We ran r2SCAN+rVV10 on As3N2Ni4SbSr4 (P1) (remark: doubtful: it includes the strain energy of another functional's geometry) and found that its ΔE_mix vs. C2/m Sr2Ni2As2N and C2/m Sr2Ni2Sb2N is 11.93 meV/atom.